DFT results

GaInO₃ (P6₃/mmc), on the lattice of ScInO3 by HSE -> calculated min. direct gap 2.331 eV; vs observed: unstrained GaInO3 (β-Ga2O3 type, C2/m): band gap 3.3 eV (approximate)